Calculated properties

rocksalt (RS) AlN supercell with substitutional doping of 8.33 Ti per 100 cations and 8.33 C per 100 anions, stress-free, one quasi-random Al44Ti4C4N44 cell by HSE06 on r2SCAN+rVV10 geometries (remark: the same calculation in r2SCAN+rVV10 missed its lab check) -> E − E_wz 243.0 meV per formula unit
rock salt Al0.67Sc0.33N with As on 4.17% of the anion sites, stress-free, one quasi-random Al32Sc16N46As2 cell by HSE06 on r2SCAN+rVV10 geometries (remark: the same calculation in r2SCAN+rVV10 missed its lab check) -> E − E_wz 207.8 meV per formula unit
rock salt GaN with Zn on 16.7% of the cation sites and Ge on 16.7% of the cation sites, stress-free, one quasi-random Ga32Zn8Ge8N48 cell by DFT (PBEsol) (remark: the same calculation in r2SCAN+rVV10 missed its lab check) -> E − E_wz 767.1 meV per formula unit
rock-salt Al₀.₆₇Sc₀.₃₃N co-doped with 8.33 at.% Ca and 8.33 at.% Hf (cation basis), stress-free, one quasi-random Al24Sc16Hf4Ca4N48 cell by r2SCAN+rVV10 (remark: this method missed its lab check) -> E − E_wz 44.4 meV per formula unit
zb-AlN:Sr,Ge with Sr on 4.17% and Ge on 4.17% of cation sites, stress-free, one quasi-random Al44Sr2Ge2N48 cell by r2SCAN+rVV10 (remark: not checked against measurements) -> E − E_wz 64.7 meV per formula unit
layered hexagonal (held flat) Al₀.₇₅Sc₀.₂₅N with As on 2.08% of the anion sites, stress-free, one quasi-random Al36Sc12N47As cell by HSE06 on r2SCAN+rVV10 geometries (remark: not checked against measurements) -> E − E_wz 162.6 meV per formula unit
zb-AlN:Ga,Gd with Ga on 8.33% and Gd on 8.33% of cation sites, stress-free, one quasi-random Al40Ga4Gd4N48 cell by r2SCAN+rVV10 (remark: not checked against measurements) -> E − E_wz 49.0 meV per formula unit
rock salt Zn0.67Mg0.33O with In on 8.33% of the cation sites and compensating vacancies on 4.17% of the cation sites, stress-free, one quasi-random Zn26Mg16In4O48 cell by DFT (r2SCAN) (remark: the same calculation in r2SCAN+rVV10 missed its lab check) -> E − E_wz -2.1 meV per formula unit
layered hexagonal (held flat) Al₀.₇₅Sc₀.₂₅N with P on 2.08% of the anion sites, stress-free, one quasi-random Al36Sc12PN47 cell by DFT (r2SCAN) (remark: not checked against measurements) -> E − E_wz 162.5 meV per formula unit
rock salt AlN with Be on 12.5% of the cation sites and Ge on 12.5% of the cation sites, stress-free, one quasi-random Al36Be6Ge6N48 cell by DFT-LDA (remark: the same calculation in r2SCAN+rVV10 missed its lab check) -> E − E_wz 331.5 meV per formula unit
B-La co-doped h-BN-like AlN (4.17% B, 4.17% La of cation sites), constrained to be planar, stress-free, one quasi-random Al44B2La2N48 cell by DFT (PBEsol) (remark: not checked against measurements) -> E − E_wz 262.7 meV per formula unit
zb-Al₀.₆₇Sc₀.₃₃N:Mg,Si with Mg on 2.08% and Si on 2.08% of cation sites, stress-free, one quasi-random Al30Sc16SiMgN48 cell by HSE06 on r2SCAN+rVV10 geometries (remark: not checked against measurements) -> E − E_wz 106.9 meV per formula unit
rock salt Al0.67Sc0.33N with Zn on 2.08% of the cation sites and Si on 2.08% of the cation sites, stress-free, one quasi-random Al30Sc16SiZnN48 cell by r2SCAN+rVV10 (remark: this method missed its lab check) -> E − E_wz 123.5 meV per formula unit
zb-GaN:Li,Ti with Li on 12.5% and Ti on 25% of cation sites, stress-free, one quasi-random Ga30Ti12Li6N48 cell by DFT-LDA (remark: not checked against measurements) -> E − E_wz 83.0 meV per formula unit
layered hexagonal (held flat) ZnO with Li on 25% of the cation sites and Ga on 25% of the cation sites, stress-free, one quasi-random Zn24Li12Ga12O48 cell by r2SCAN+rVV10 (remark: not checked against measurements) -> E − E_wz 68.3 meV per formula unit
zb-AlN:Ga,Y with Ga on 12.5% and Y on 12.5% of cation sites, stress-free, one quasi-random Al36Ga6Y6N48 cell by DFT (PBEsol) (remark: not checked against measurements) -> E − E_wz 44.1 meV per formula unit